WMoCl6 in Fm-3m
functional: r²SCAN+rVV10
ΔH<sub>f</sub>: -0.82 eV/atom

He2CoFeF6 in P2/m, double counting: following, kelvin: 600
functional: PBEsol+DMFT at 600 K, paramagnetic
computed paramagnetic-phase band gap from dynamical mean-field theory: 4.7 eV
largest persistent on-site moment along one axis in the paramagnetic DMFT solution: 4.8 Bohr magnetons
max. local √⟨m_z²⟩ (DMFT): 4.81 Bohr magnetons

vacancy-ordered double perovskite Br<sub>6</sub>Rb<sub>2</sub>Sn
functional: DFT-HSE06
computed smallest direct band-gap energy E<sub>g</sub>,dir: 2.08 eV

SrSiF6 in R-3m
functional: G0W0 with the Bethe-Salpeter equation (from r²SCAN)
computed optical band gap (G0W0-BSE): 11.39 eV
G0W0-BSE energy of the first direct exciton: 11.39 eV
computed binding energy of the exciton associated with the optical gap: 1.42 eV

Li<sub>3</sub>Ni<sub>4</sub>O<sub>8</sub>Sb in C2/m
functional: PBEsol+DMFT at 600 K, paramagnetic
max. local √⟨m_z²⟩ (DMFT): 1.92 Bohr magnetons
largest persistent on-site moment along one axis in the paramagnetic DMFT solution: 1.9 Bohr magnetons
DMFT band gap in the paramagnetic phase: 3.0 eV

LiMo<sub>2</sub>O<sub>4</sub> in P-1
functional: r²SCAN+U
ρ<sub>calc</sub>: 5.83 g/cm³
E<sub>hull</sub> (compound itself excluded from the hull): 51 meV per atom

Bi<sub>2</sub>CaCs<sub>2</sub>Sr in P2<sub>1</sub>/m
functional: DFT-r2SCAN
net spin moment: 0.00 Bohr magnetons per atom

LiCr2MoO6 in P1
functional: DFT-PBE
ΔH<sub>f</sub>: -1.93 eV/atom

LuNi<sub>2</sub>Sb<sub>2</sub>V in I-42d
functional: DFT-r2SCAN
ΔH<sub>f</sub>: -0.54 eV/atom

F<sub>6</sub>VZr in P4/mmm
functional: r²SCAN+U
ΔH<sub>f</sub>: -3.60 eV/atom

RbPt2HgTl in Pmmm
functional: DFT-r2SCAN
net spin moment: 0.00 Bohr magnetons per atom

AlCsF<sub>6</sub>Mg in Imma
functional: DFT-r2SCAN
ε<sub>p</sub> of occupied Cs states: -4.38 eV
offset of the lower fluorine p-band edge above the upper cesium p-band edge: -0.72 eV

ClCo in P6<sub>3</sub>/mmc
functional: r²SCAN+rVV10
ΔH<sub>f</sub>: -0.39 eV/atom

AsF<sub>6</sub>Na<sub>3</sub> in C2/m, compare: mixture
functional: RPBE against the same mixture
E<sub>RPBE</sub>(compound) − E<sub>RPBE</sub>(competing-phase mixture): 27 meV per atom

Cr3Te4 in C2/m
functional: DFT-PBE
average volume per atom: 24.8 A^3/atom

MoNaO<sub>6</sub>Si<sub>2</sub> in C2/c
functional: DFT-r2SCAN
ΔH<sub>f</sub>: -2.57 eV/atom